Computed values

When Hg4MgO5 [I4/m] is calculated with SevenNet-l3i5 (machine-learned potential), the bulk modulus B_0 is 84 GPa.
When NbCr [Pm-3m] is calculated with DFT-LDA, the bulk modulus B_0 is 239 GPa.
We ran DFT (PBEsol) on Ca8CoPt [Fm-3m] and found that its bulk modulus B_0 is 29 GPa.
When InMgRbCl6 [P312] is calculated with DFT (PBEsol), the bulk modulus B_0 is 17 GPa.